With PET-OMat-S (machine-learned potential), we obtain for linzhiite (iron disilicide) ([100] axis strained uniaxially by -0.75%) an E_strain of 0.703 meV/atom and a uniaxial stress σ (positive in tension) of -2.345 GPa.
With MACE-MPA-0 (machine-learned potential), we obtain for Bi1 In3 O6 (R3) (-1.2% (11-20) biaxial strain) an E_strain of 2.333 meV/atom and a half-trace of the in-plane stress tensor (compression negative) of -2.231 GPa.
Calculations on S3 Ta1 Tl1 (Pnma) (uniaxially strained by +2.25% along [100], zero transverse strain) with GGA-PBEsol yield an E_strain of 1.074 meV/atom and a uniaxial stress σ (positive in tension) of 0.834 GPa.
Calculations on Ca2 N2 Zn1 (I4/mmm) (uniaxially strained by +2.4% along [110], zero transverse strain) with optB88-vdW yield an E_strain of 4.037 meV/atom and a uniaxial stress σ (positive in tension) of 3.289 GPa.
Calculations on CdZnSnO4 (Pmma) (+1.6% biaxial strain in the (001) plane) with GGA-PBE yield an E_strain of 3.572 meV/atom and a half-trace of the in-plane stress tensor (compression negative) of 2.728 GPa.
With DFT-LDA, we obtain for Al1 As1 Ga1 Sb1 (P3m1) (uniaxially strained by +1.6% along [0001], zero transverse strain) an E_strain of 2.738 meV/atom and a uniaxial stress σ (positive in tension) of 2.139 GPa.
With SevenNet-0 (machine-learned potential), we obtain for Al2 La1 O6 Y1 (Imm2) ([001] axis strained uniaxially by -3%) an E_strain of 8.767 meV/atom and a uniaxial stress σ (positive in tension) of -8.591 GPa.
Calculations on 8H-silicon carbide ([1-100] axis strained uniaxially by -0.8%) with PET-MAD-S 1.6+D3(BJ) (machine-learned potential) yield an E_strain of 0.817 meV/atom and a uniaxial stress σ (positive in tension) of -3.334 GPa.
Calculations on B2 MgAg (Pm-3m) (+3% biaxial strain in the (001) plane, other dimensions held) with PET-OMAD-S (machine-learned potential) yield an E_strain of 12.74 meV/atom and a half-trace of the in-plane stress tensor (compression negative) of 3.597 GPa.
With MACE-MPA-0 (machine-learned potential), we obtain for orthorhombic lithium copper vanadate (-4.5% biaxial (010) strain at constant perpendicular cell length) an E_strain of 28.14 meV/atom and a half-trace of the in-plane stress tensor (compression negative) of -10.49 GPa.
Calculations on Al1 Ga1 In2 O6 (R3) (uniaxially strained by -2.25% along [1-100], zero transverse strain) with GGA-PBEsol yield an E_strain of 6.476 meV/atom and a uniaxial stress σ (positive in tension) of -8.337 GPa.
With PET-OMat-S (machine-learned potential), we obtain for Co1 Ge1 Mn1 (P6_3/mmc) (-2% (0001) biaxial strain) an E_strain of 11.81 meV/atom and a half-trace of the in-plane stress tensor (compression negative) of -7.987 GPa.
With PBE+D3(BJ), we obtain for 1T-hafnium diselenide (P-3m1) (-1.5% (0001) biaxial strain) an E_strain of 5.610 meV/atom and a half-trace of the in-plane stress tensor (compression negative) of -2.250 GPa.
Calculations on Co4 Fe3 Ni2 Si3 (P-3m1) (+2% biaxial (0001) strain at constant perpendicular cell length) with MACE-MPA-0 (machine-learned potential) yield an E_strain of 13.36 meV/atom and a half-trace of the in-plane stress tensor (compression negative) of 9.088 GPa.
With MACE-MPA-0+D3(BJ) (machine-learned potential), we obtain for Mo3 S8 W1 (Imm2) (-1.5% biaxial (010) strain at constant perpendicular cell length) an E_strain of 9.655 meV/atom and a half-trace of the in-plane stress tensor (compression negative) of -6.022 GPa.
With MACE-MPA-0 (machine-learned potential), we obtain for monoclinic hafnium oxide (-2.25% biaxial (001) strain at constant perpendicular cell length) an E_strain of 20.09 meV/atom and a half-trace of the in-plane stress tensor (compression negative) of -12.60 GPa.
With GGA-PBEsol, we obtain for beta-gallium oxide (+2% biaxial (100) strain at constant perpendicular cell length) an E_strain of 9.522 meV/atom and a half-trace of the in-plane stress tensor (compression negative) of 7.304 GPa.
With PET-OMAD-S (machine-learned potential), we obtain for Ge1 O4 Ti1 (P-42_1m) (+0.8% (001) biaxial strain) an E_strain of 1.315 meV/atom and a half-trace of the in-plane stress tensor (compression negative) of 2.634 GPa.
Calculations on Ge3 Sb2 Se3 Te3 (C2/m) (+2.4% (001) biaxial strain) with MACE-MPA-0 (machine-learned potential) yield an E_strain of 8.248 meV/atom and a half-trace of the in-plane stress tensor (compression negative) of 1.918 GPa.
With PET-OMat-S+D3(BJ) (machine-learned potential), we obtain for 4H-zinc sulfide (+1% (0001) biaxial strain) an E_strain of 1.823 meV/atom and a half-trace of the in-plane stress tensor (compression negative) of 1.492 GPa.
Calculations on tetragonal lithium indium oxide (+2.4% (001) biaxial strain) with RPBE yield an E_strain of 6.546 meV/atom and a half-trace of the in-plane stress tensor (compression negative) of 3.562 GPa.
With rigid-ion Morse (force field), we obtain for protoenstatite (magnesium metasilicate) (-2.4% (001) biaxial strain) an E_strain of 8.548 meV/atom and a half-trace of the in-plane stress tensor (compression negative) of -5.438 GPa.
Calculations on In2Ga2AlP5 (Cm) (+2% biaxial strain in the (010) plane, other dimensions held) with PET-OMat-S (machine-learned potential) yield an E_strain of 9.413 meV/atom and a half-trace of the in-plane stress tensor (compression negative) of 3.136 GPa.
With GGA-PBEsol, we obtain for Ge3 Si1 Ti2 (C222) (+2% (001) biaxial strain) an E_strain of 9.378 meV/atom and a half-trace of the in-plane stress tensor (compression negative) of 4.833 GPa.